Simulation summary

[DFT-HSE06] monoclinic Au2SiS3 (space group Cc): transverse speed of sound in a polycrystal = 1.434 km/s, elastic Debye temperature = 163.5 K
[DFT-PBEsol] monoclinic Li3GaP2O8 (space group C2/m): transverse speed of sound in a polycrystal = 3.986 km/s, elastic Debye temperature = 624.3 K
[DFT-r2SCAN] cubic CuZn3Te4 (space group P-43m): transverse speed of sound in a polycrystal = 1.725 km/s, elastic Debye temperature = 191.2 K
[DFT-r2SCAN] orthorhombic Sc3Y2N5 (space group Immm): transverse speed of sound in a polycrystal = 5.394 km/s, elastic Debye temperature = 758.4 K
[DFT-PBEsol] Na2PbCl4 (space group Cmmm): transverse speed of sound in a polycrystal = 1.557 km/s, elastic Debye temperature = 171.5 K
[DFT-PBEsol] Ge3Si11 (space group I-4m2): transverse speed of sound in a polycrystal = 4.426 km/s, elastic Debye temperature = 532.6 K
[DFT-HSE06] tetragonal InAl3P2Sb2 (space group P-4m2): transverse speed of sound in a polycrystal = 3.037 km/s, elastic Debye temperature = 339.6 K
[PET-MAD-S 1.6 (machine-learned potential)] orthorhombic CdZn3TeS3 (space group Amm2): transverse speed of sound in a polycrystal = 2.244 km/s, elastic Debye temperature = 262.6 K